DFT results

- Co2TiB4(112) (Immm): RPBE (remark: on (112), next to Co) ΔE‡(H2* dissociation, RPBE) 0.14 eV, transition-state energy E_TS for dissociative adsorption of H2 with the RPBE functional -0.02 eV